First-principles data

Li on the Hg site (Li(Hg)) in defect chalcopyrite HgAl2Se4 (growth conditions most conducive to defect formation) was studied in r²SCAN with HSE06 band edges (remark: further charges may be stable), where its formation energy for EF in the middle of the band gap equals 0.34 eV.

Within r²SCAN, the (10-11) surface plane of SrPd5 in P6/mmm, no. 191 (terminated by half a layer of Pd over Pd and SrPd2) is found to have an isotropic surface stress f (tensile positive) of 1.1 N/m.

Within r²SCAN, the (001) surface plane of MgB4 in Pnma, no. 62 (terminated by 2 B over MgB2) is found to have an outward relaxation of surface B atoms relative to the slab center of -0.24 Å.

F on the O site (F(O)) in In2MoO4(TeO3)2 in P21/c, no. 14 (4e Wyckoff site, (x, y, z) = (0.08, 0.05, 0.33)) was studied in r²SCAN+rVV10 with HSE06 band edges, where its E(+/0) - E_VBM equals 3.10 eV and its E_CBM - E(+/0) equals 0.82 eV.

Within r²SCAN, the (201) surface of Ta3Si2 in P4/mbm (ending in Si over Ta) is found to have an electron work function of 4.5 eV.

Within r²SCAN+rVV10, a random solid solution of W0.75Cr0.25Te2 in P63/mmc, no. 194 is found to have a volume of 26 Å³/atom.

Ho on the Th site (Ho(Th)) in Rb2SrThS4 in P2/m, no. 10 was studied in r²SCAN+rVV10 with HSE06 band edges (remark: 4f levels left out), where its E(0/-) - E_VBM equals 0.89 eV and its E_CBM - E(0/-) equals 2.32 eV.

Within r²SCAN with HSE06 band edges, Mg on Nd's site in BaNdGaO4 in P212121 (in the growth that favours it most) (remark: further charges may be stable) is found to have a defect formation energy of the +2 charge state for EF at the valence band edge of 1.38 eV, a defect formation energy of the +1 charge state for EF at the valence band edge of 2.18 eV, a defect formation energy of the 0 charge state for EF at the valence band edge of 2.92 eV and a defect formation energy of the -1 charge state for EF at the valence band edge of 4.03 eV.